In<sub>3</sub>GaTeSe<sub>3</sub> in Pm, Pm order with 28% unlike pairs
functional: PET-OMAD-S+D3(BJ) (machine-learned potential)
energy relative to the Pm ordering with 39% unlike pairs: -1.093 meV/atom